{"compound": "orthorhombic Cu₃Sr₂O₅(100) surface", "space_group": "Cmmm", "system": "3.9 Å slab", "method": "r²SCAN", "mean NN distance [angstrom]": 1.985, "height difference between the highest and lowest nuclei in the film [angstrom]": 2.761, "shortest interatomic distance [angstrom]": 1.842}
{"compound": "tetragonal Ti₃Te₂", "space_group": "I4/mmm", "system": "ultrathin sheet, 1-layer", "method": "r²SCAN+D3(BJ)", "mean NN distance [angstrom]": 2.810, "thickness d from the bottommost to the topmost atom [angstrom]": 5.665, "unit-cell edge length a [angstrom]": 3.508}
{"compound": "hexagonal InSc₄GeC₂(112̄0) surface", "space_group": "P6̄m2", "system": "6.6 Å slab", "method": "r²SCAN", "mean NN distance [angstrom]": 2.302, "height difference between the highest and lowest nuclei in the film [angstrom]": 4.834, "shortest interatomic distance [angstrom]": 2.117}
{"compound": "Cu2CoBr4", "space_group": "I-42m", "system": "(101) surface, 14.8 Å film", "method": "HSE", "mean NN distance [angstrom]": 2.416, "height difference between the highest and lowest nuclei in the film [angstrom]": 14.12, "shortest interatomic distance [angstrom]": 2.356}
{"compound": "tetragonal GaMn₂Ge(100) surface", "space_group": "I4mm", "system": "5.4 Å slab", "method": "GGA-PBEsol", "remark": "doubtful", "mean NN distance [angstrom]": 2.399, "height difference between the highest and lowest nuclei in the film [angstrom]": 4.337, "shortest interatomic distance [angstrom]": 2.301}
{"compound": "PtNb₈", "system": "thin film exposing the (110) face, roughly 14 Å in thickness, outermost Nb sites occupied by Mo", "method": "GGA-PBEsol", "mean NN distance [angstrom]": 2.685, "thickness d from the bottommost to the topmost atom [angstrom]": 11.29, "nearest-neighbour distance from a substitution site to the rest of the slab [angstrom]": 2.591}
{"compound": "CuGdO₂", "system": "thin film exposing the (112̄0) face, thickness ≈ 7 Å, indices referred to the ordered cell, Ga substituted for the outermost Gd", "method": "GGA-PBEsol", "mean NN distance [angstrom]": 1.896, "thickness d from the bottommost to the topmost atom [angstrom]": 4.892, "nearest-neighbour distance from a substitution site to the rest of the slab [angstrom]": 1.886}
{"compound": "orthorhombic ordered Cd₀.₅Zn₀.₅S(100) surface", "space_group": "Pna2₁", "system": "10.2 Å slab", "method": "HSE", "mean NN distance [angstrom]": 2.344, "height difference between the highest and lowest nuclei in the film [angstrom]": 8.515, "shortest interatomic distance [angstrom]": 2.217}